Simulation summary

PBEsol gives the (112) surface of Mg5Si3 (I4/mcm) a specific surface energy of 0.78 J/m².
r2SCAN gives Na2CaMg3Al2S8 (P1) a high-frequency relative permittivity of 3.67, a minimum optical phonon frequency at q = 0 of 70 cm^-1, a highest zone-centre vibrational frequency including the LO shift of 493 cm^-1 and an average polar-mode frequency ⟨ω⟩ of 263 cm^-1.
Boltzmann equation in PET-MAD, on a structure that the potential relaxed and DFT didn't predicts that Cu3Sc3Te2Se4 (P31m) (temperature: 300) has an off-diagonal share of the lattice thermal conductivity at 300 K in an MLIP-based BTE calculation of 10.00 %, a 4-phonon scattering normalised by total scattering for heat-transporting modes at 300 K (phonon Boltzmann equation, MLFF) of 11.0 %, a phonon MFP at 50% of cumulative κL at 300 K from the Boltzmann transport equation with an MLIP of 49.9 nm, a MLIP lattice thermal conductivity in the a direction at 300 K from the phonon BTE of 2.61 W/m-K, a MLIP-based phonon thermal conductivity in the b direction at 300 K from Boltzmann transport theory of 2.61 W/m-K and a lattice thermal conductivity along the c axis at 300 K (BTE, MLIP) of 1.89 W/m-K.
HSE06 gives trigonal Tm15H4O15F11 (P3m1) (remark: 4f levels left out) a computed lowest direct bandgap of 5.63 eV and a computed band gap with SOC of 5.34 eV.
r2SCAN, of the electrons alone, at long wavelengths predicts that orthorhombic NaMg2AlSe4 (Pmn21) has a birefringence of 0.023 and an index of refraction (n) of 2.046.
DD-r2SCANH with spin-orbit coupling gives monoclinic Lu2GeO5 (C2/c) a DD-r²SCANH direct–fundamental gap difference Eg,dir − Eg of 0.00 eV.
r2SCAN predicts that orthorhombic FeZn3 (Pmmn) has a V/N of 13.3 Å³/atom.
r2SCAN gives monoclinic AlSiAsO5 (C2/c) a V/N of 12.7 Å³/atom.